Computed values

Calculations on CoPt6Ni5(010) surface (Cmmm) (17.1 Å slab) with DFT (PBEsol) yield a net magnetic moment μ of 0.63 μB per atom. With BEEF-vdW, we obtain for TiCo3(0001) surface (R-3m) (12.3 Å slab) (remark: doubtful) a net magnetic moment μ of 0.68 μB per atom. Calculations on RuCoNi (Pmm2) with DFT (PBEsol) yield a net magnetic moment μ of 0.60 μB per atom. Calculations on a (110) film of K2CuO2 (about 11 Å thick (on the ordered crystal's own axes), with Hg for the outermost Cu) with TM yield a net magnetic moment μ of 0.10 μB per atom. With vdW-DF, we obtain for Li2RuSnO6 (Pnn2) (remark: doubtful: the smearing may have much effect on the result) a net magnetic moment μ of 0.18 μB per atom. With DFT (PBEsol), we obtain for Mn3Co3Si2(11-20) surface (R3m) (5.9 Å slab) (remark: doubtful: the cells may be in different spin or electronic states, so their differences needn't come from the stated change) a net magnetic moment μ of 0.71 μB per atom. Calculations on the (101) surface of Fe8Si (I4/mmm) (6.2 Å film) with r2SCAN meta-GGA (remark: doubtful: this method may have relaxed the cell to another structure than the given one) yield a net magnetic moment μ of 2.46 μB per atom. Calculations on MgMn2Cl6 (C2/m) with HSE06 hybrid DFT (remark: not the ground state) yield a net magnetic moment μ of 1.11 μB per atom. Calculations on PdNiCu2(11-20) surface (R-3m) (6.5 Å slab) with HSEsol yield a net magnetic moment μ of 0.24 μB per atom. Calculations on Rh4Co5(110) surface (I4/mmm) (10.8 Å slab) with r2SCAN meta-GGA yield a net magnetic moment μ of 1.56 μB per atom. With HSE06 hybrid DFT, we obtain for Co2PtCu2(110) surface (Immm) (8.4 Å slab) (remark: doubtful: the cells may be in different spin or electronic states, so their differences needn't come from the stated change) a net magnetic moment μ of 0.82 μB per atom. Calculations on Mn3Fe2Co (Cmm2) with r2SCAN meta-GGA (remark: doubtful: it relaxed to a cell whose proportions differ from the given one's by over 8%) yield a net magnetic moment μ of 3.05 μB per atom. Calculations on UAu2(10-10) surface (P6/mmm) (16.6 Å slab) with r2SCAN meta-GGA (remark: not the ground state) yield a net magnetic moment μ of 1.01 μB per atom. Calculations on Fe2CoNi3(010) surface (Cmmm) (20.9 Å slab) with WC yield a net magnetic moment μ of 1.53 μB per atom. With DFT (PBEsol), we obtain for inverse Heusler Fe2CoGe(110) surface (4.0 Å slab) a net magnetic moment μ of 1.53 μB per atom. Calculations on BaAgVTe3 (P21/m) with HISS yield a net magnetic moment μ of 0.33 μB per atom. Calculations on MnCo5Zn2(100) surface (I4/mmm) (10.0 Å slab) with HSE06 hybrid DFT yield a net magnetic moment μ of 1.58 μB per atom. Calculations on FeRh2Al8(001) surface (Immm) (16.0 Å slab) with HSE06 hybrid DFT (remark: not the ground state) yield a net magnetic moment μ of 0.12 μB per atom. Calculations on Mn2IrSi (F-43m) with DFT-LDA yield a net magnetic moment μ of 0.74 μB per atom. With DFT-LDA, we obtain for K2MnI3Cl3 (Fmm2) a net magnetic moment μ of 0.34 μB per atom. Calculations on MoBr2Cl2 (C2/m) with optB86b-vdW yield a net magnetic moment μ of 0.16 μB per atom. Calculations on plutonium(III) oxybromide(100) surface (P4/nmm) (10.1 Å slab) with HSE06 hybrid DFT yield a net magnetic moment μ of 1.67 μB per atom. Calculations on the (110) surface of NbMnRuIr (F-43m) (4.4 Å film) with r2SCAN meta-GGA yield a net magnetic moment μ of 1.07 μB per atom. With DFT (PBEsol), we obtain for the (11-20) surface of LaMnSbO6 (P312) (10.2 Å film) a net magnetic moment μ of 0.33 μB per atom.